Computed values

Task: estimate the ωB97M-V/SMD//B3LYP-D4 result for the aqueous cleavage of the Si-N bond of Si(SiH3)2(NH2)-NHSiH3 (a cluster model of silicon-rich nitride) by acid hydrolysis with H3O⁺ (microsolvated by 3 extra waters, 1 mol/L etchant, associative route) (remark: this method missed its lab check).
Answer: Gibbs free energy of the reactant complex relative to the separated reactants at 25 °C -7.7 kJ mol⁻¹, G(TS1) − G(separated reactants) for Si–O bond formation with H transfer at 25 °C 12.4 kJ mol⁻¹, ΔG of the first intermediate (adduct) vs. separated reactants at 25 °C 10.6 kJ mol⁻¹, ΔG‡ of TS2 (2 H transfers) measured from the separated reactants at 25 °C 23.5 kJ mol⁻¹, Gibbs energy ΔG of the 2nd intermediate (addition complex) relative to the infinitely separated reactants at 25 °C -27.3 kJ mol⁻¹ and ΔG(separated reactants → product complex) at 25 °C -17.8 kJ mol⁻¹

Task: estimate the LAK on r²SCAN geometries result for a Zn atom (bonded to 4 O; 2.98 Å from the defect) at interstitial H (charge -1; as H on metal; nearest metals In at 1.8 Å, Ga at 2.3 Å, Ga at 2.7 Å, Zn at 2.8 Å and Zn at 3.0 Å) in amorphous In-Ga-Zn oxide (In:Ga:Zn = 4:2:3) (remark: such values missed their lab check; a learned potential made the glass; usually not the lowest form at this charge).
Answer: electric quadrupole interaction constant C_Q(⁶⁷Zn) 28.4 MHz

Q: What does transition-state theory on r²SCAN+rVV10 give for the reaction C5H7O2* + NH3 → Hacac + NH2* at a full inhibitor layer of acetylacetone (enol) (bound by Hacac → C5H7O2* + ½ H2; 2.7 per nm²) on clean W(110) (1.48 nm² periodic slab, gas held at 10 Pa) (remark: this method missed its lab check on layers' densities and losses; the loss may only thin the layer)?
A: The base-10 logarithm of the per-site net rate in s⁻¹ at 150 °C, assuming no competing reactions is -15.9, the base-10 logarithm of the per-site net rate in s⁻¹ at 250 °C, assuming no competing reactions is -11.3, the base-10 logarithm of the per-site net rate in s⁻¹ at 350 °C, assuming no competing reactions is -8.3 and the base-10 logarithm of the per-site net rate in s⁻¹ at 450 °C, assuming no competing reactions is -6.0.

Task: estimate the DFT-r2SCAN result for the point defect W_{Ta} in Ta₂N [No. 162].
Answer: W Bader charge 0.32 e, W site moment, m(W) 0.0 μB, defect relaxation volume -1.7 Å³ and shortest W-N interatomic distance 2.10 angstrom

Q: What does scalar-relativistic ωB97M-V give for the isolated neutral Ti–W diatomic system (ΔE = E_pair − ΣE_atom, lowest electronic state identified) (remark: not checked against measurements; lacks spin-orbit coupling, which matters here)?
A: The two-body interaction energy at 1 Å separation is 125.9 eV, the two-body interaction energy at 1.1 Å separation is 74.86 eV, the two-body interaction energy at 1.2 Å separation is 43.87 eV, the two-body interaction energy at 1.3 Å separation is 24.80 eV, the two-body interaction energy at 1.4 Å separation is 13.27 eV and the two-body interaction energy at 1.5 Å separation is 6.486 eV.

Q: What does r²SCAN-D4//ωB97X-D3(BJ) give for the gas-phase reaction Hf(N(CH3)2)4 + Si(NH2)4 → Hf(NHSi(NH2)3)(N(CH3)2)3 + HN(CH3)2 (second reactant: a molecular model of an amino group; surface modeled: silicon nitride) (remark: not checked against measurements; the new group bends back onto the metal, which a surface may not allow)?
A: The ΔH_r(T = 298 K) is -40.0 kJ mol⁻¹.

Q: What does DFT-HSE06 give for the point defect Alᵢ in trigonal Te [No. 152] (remark: a charge may not be stable; a lower state may be missing; a further charge may be stable; this method missed its lab check)?
A: The upper limit of the stable charge-state range is 3 e.

Task: estimate the BEEF-vdW on rescaled rev-vdW-DF2 geometries result for B in place of one Co atom 3.8 Å below the Co/Si-terminated CoSi2(110) surface (remark: the same calculation in rev-vdW-DF2 missed its lab check on pure metals).
Answer: substitutional formation energy E_f (μ_B from gaseous BH₃ minus 3/2 H₂, μ_Co from ferromagnetic solid Co) 0.70 eV

Q: What does optB88-vdW//rev-vdW-DF2 give for the reaction NiO(dmap)* → NiO* + dmap* on Ni(111) (dmap: 1-dimethylamino-2-propoxide) (remark: this method puts whole depositions too far uphill)?
A: The energy of reaction with all species adsorbed separately is 0.66 eV.

Task: estimate the LAK with a full core hole on r²SCAN geometries result for an O atom (neighbours Ga at 1.85 Å (which has 5 O), In at 2.07 Å (5 O), In at 2.09 Å (6 O)) in amorphous In-Ga oxide (In:Ga = 1:1) (defect-free, quenched sample 2, 1 eV broadening, energy scale calibrated to ZnO's measured peak) (remark: such values missed their lab check; a learned potential made the glass).
Answer: O K-edge XANES onset energy at σ = 0.25 Mb 531.44 eV, spectral centroid E_c of the oxygen K-edge absorption in the range 528 to 548 eV 538.93 eV, oxygen K-edge absorption peak energy (1st of 4 peaks) 533.0 eV, O K-edge absorption peak energy (2nd of 4 peaks) 538.3 eV, E_peak (O K-edge absorption, peak 3 of 4) 540.4 eV and energy position of peak 4 of 4 in the O K-edge X-ray absorption near-edge structure 544.1 eV

Q: What does DFT-r2SCAN give for an O atom (bonded to 3 Ga; 3.29 Å from the defect) at an O vacancy (charge +2; the missing O was bonded to 2 Ga; nearest metals Ga at 2.4 Å, Ga at 2.7 Å, Ga at 3.0 Å, Ga at 3.3 Å and Ga at 3.5 Å) in amorphous Ga2O3 (remark: not checked against measurements; a learned potential made the glass; without the cell's charged background, about 0.2 eV higher per unit of positive charge; with the core hole its sign may differ)?
A: The O 1s XPS binding energy shift (initial-state approximation) referenced to the mean of all O sites in the defect-free film is 0.26 eV and the O 1s BE shift (initial state only, same atom, defective minus pristine) is 0.16 eV.

Task: estimate the HSE06-D3//r²SCAN+rVV10 result for Sn(NMe2)4 adsorbed on hydroxylated monoclinic HfO2(-111), with 2.3 terminal OH, 2.3 bridging OH and 2.3 H2O per nm² (coverage 0.76 per nm², reacted: SnC8H25N4 (with H from the surface, on Hf and O)) (remark: not checked against measurements; other products may be lower).
Answer: reactive chemisorption energy, gas-phase reference (negative = exothermic) -2.69 eV

Q: What does rev-vdW-DF2 give for surface decomposition of SiBr₃N(CH₃)₂* to SiBr₂N(CH₃)₂* + Br* on the Si termination of tetragonal-phase WSi₂(112)?
A: The breaking Si-Br bond distance at the TS is 2.38 angstrom, the rigid-slab imaginary frequency at the first-order saddle point, given as a positive number is 92 1/cm, the net adsorbate charge at the transition state from Bader analysis is -0.36 e and the E_ZPE(TS) − E_ZPE(IS) is -0.03 eV.

Q: What does DFT-r2SCAN give for the (101̄5) boundary between twin-related grains of WC in the WC crystal structure (remark: a lower structure may exist)?
A: The radius of the largest interstitial hole, to the nearest nucleus is 2.56 angstrom.

Task: estimate the transition-state theory on ωB97M-V//PBE0-D3(BJ) result for the gas-phase reaction ZrCp2Me2 + HF → ZrCp2MeF + CH4 (remark: not checked against measurements; the reactants first form a complex; the barrier from the reactants' complex may be much higher).
Answer: log10 of the effective first-order rate constant in s⁻¹ for 100 Pa of coreactant at 200 °C 3.1, log10 of the effective first-order rate constant in s⁻¹ for 100 Pa of coreactant at 300 °C 3.0 and log10 of the effective first-order rate constant in s⁻¹ for 100 Pa of coreactant at 400 °C 2.9

Task: estimate the DFT-HSE06 result for N_O in amorphous In-Ga-Zn-O (In:Ga:Zn = 10:1:1) (O site originally coordinated by four In atoms at 2.11, 2.18, 2.20 and 2.44 Å) (remark: a learned potential made the glass; not checked against measurements, and a related check on crystals missed; the RPA puts such levels lower in energy; one site in one model).
Answer: (+/−) transition level below the conduction band 0.12 eV

Task: estimate the DFT-r2SCAN result for Ca and Zr co-doped wurtzite AlN (8.33% and 8.33% of cation sites, respectively) ((0001) growth plane, +3% biaxial strain, disorder represented by a single quasi-random Al₄₀Ca₄Zr₄N₄₈ supercell) (remark: not checked against measurements).
Answer: clamped static relative permittivity perpendicular to the c axis 9.66 and static dielectric tensor component ε_33 at fixed strain 12.36

Q: What does B3LYP-D4/C-PCM give for the reaction intermediate for cleavage of the Ge–S bond in GeH₂(OH)-SGeH₃ (GeS₂ cluster model) by HF in aqueous solution (3 further explicit waters, etchant at 1 mol/L, associative path; at this point: adduct)?
A: The Ge(central)–S(leaving) bond length is 2.407 angstrom, the new-bond length d(Ge–F) is 2.015 angstrom and the angle of the new bond relative to the bond to the leaving group is 176 degrees.

Task: estimate the optB88-vdW//rev-vdW-DF2 result for the reaction AlHF2* → AlF2* + H* on Ru(0001) (remark: this method puts whole depositions too far uphill).
Answer: energy of reaction with all species adsorbed separately 0.03 eV

Q: What does LAK on r²SCAN geometries give for an O atom (bonded to 1 In, 1 Ga and 1 Zn; 2.88 Å from the defect) at interstitial H (charge +1; as a hydroxyl; nearest metals Zn at 2.7 Å, Zn at 2.7 Å, Zn at 2.7 Å, Zn at 3.5 Å and In at 3.8 Å) in InGaZnO₄ in a low-density amorphous state at 5.24 g/cm³ (remark: such values missed their lab check; a learned potential made the glass)?
A: The nuclear quadrupole coupling constant C_Q of ¹⁷O is 2.48 MHz.

Task: estimate the PBEsol ΔSCF on r²SCAN+rVV10 geometries result for an F atom (bonded to Si of the surface; F-surface Si 1.62 Å; one of 2 alike) of reacted ClF3 (split into Cl (on Si) and 3 × F (on Si)) on Si₀.₅Ge₀.₅(100)-(2×1) with the dangling bond of every dimer atom saturated by one H (adsorbed at an areal density of 0.82/nm²) (remark: not checked against measurements; one random arrangement of the alloy; other products may be lower).
Answer: F 1s binding energy shift relative to the average over inequivalent F atoms bonded to Cl in gas-phase ClF₃ -3.05 eV

Q: What does B2GP-PLYP-D3(BJ)//ωB97X-D3(BJ) give for gaseous ZnEt(SH) (name: ethyl(sulfanyl)zinc) (remark: not checked against measurements)?
A: The vertical IE is 9.32 eV, the adiabatic ionization potential is 9.01 eV, the electron affinity (adiabatic) is 0.04 eV and the negative-ion vertical detachment energy is 0.91 eV.

Task: estimate the HSE06 on r²SCAN geometries result for an O atom (bonded to 1 Ga and 3 Zn; 3.56 Å from the defect) at interstitial H (charge -1; as H on metal; nearest metals Zn at 1.6 Å, Zn at 2.7 Å, Zn at 2.8 Å, Zn at 3.0 Å and Zn at 3.2 Å) in amorphous Ga-Zn oxide (Ga:Zn = 1:5) (remark: such values missed their lab check; a learned potential made the glass; usually not the lowest form at this charge; includes a lasting rearrangement of the glass).
Answer: nuclear quadrupole coupling constant C_Q of ¹⁷O -2.59 MHz

Task: estimate the r²SCAN on r²SCAN+rVV10 geometries result for an unsupported 6-cation-layer (001) slab cleaved from ferroelectric o-ZrO₂ (Pca21) (polar axis [001], 1 H₂O added to each side of the 27 Å² surface cell, positive and negative refer to the as-cut polarization) (remark: the same calculation in r2SCAN+rVV10 missed its lab check; the film left that phase as it relaxed, and what it became depends on the search; rough, as the bare film leaves this phase).
Answer: average adsorption energy E_ads per H₂O molecule, referenced to the clean slab (negative if favourable) -1.863 eV